HSE06 ΔSCF on r²SCAN geometries gives a vacancy of W next to a vacancy of W in 2H-WSe2 (space group P63/mmc) (2H polytype, at the measured lattice, charge 0, atom: Se with 2 Se at 2.49 to 2.59 Å and 1 W at 2.51 Å, bonded to the defect's own Se) (remark: such values missed their lab check, which had only other elements) a core-level Se 3d binding-energy shift (relative to the perfect crystal) of 0.27 eV. r²SCAN ΔSCF gives the (Se_Si–Ga_Si) defect complex in diamond cubic Si (space group Fd-3m) (charge +1, atom: Se with 3 Si at 2.46 to 2.47 Å and 1 Ga at 2.65 Å, part of the defect) (remark: such values missed their lab check, which had only other elements; one k-point can split like atoms by about 0.3 eV; less sure, as charge may have moved towards the hole) a core-level Se 3d binding-energy shift (relative to Se on Si's site at charge 0) of 0.80 eV and a final-state (screening) part of the Se 3d shift (relative to Se on Si's site at charge 0) of 0.19 eV.